| Crystal | Symmetry | System | Functional | Cell volume per atom [Å³/atom] |
|---|---|---|---|---|
| monoclinic Ga₂InY₃La₃Ge₃ | No. 5 | (001) biaxial strain, ε = +1.5% | HSE06 hybrid DFT | 27 |